amorphous Si3N4 surface with 4.3 NH2 nm⁻² and 4.3 NH nm⁻², reaction N-H* + MoO2Cl2 → N-MoO2Cl* + HCl at a full inhibitor layer of HCOOH (bound by HCOOH + NH2* → CHO2* + NH3; 4.3 per nm²), surface cell area 1.16 nm² by r²SCAN+rVV10 (remark: not checked against measurements; an unconfirmed saddle; its edge-sharing tetrahedra may be unusually reactive; one patch of a glass that a learned potential made; the slab has a lower form) → ETS relative to the separated reactants 0.15 eV, ΔE‡ (from the adsorbed state) 1.13 eV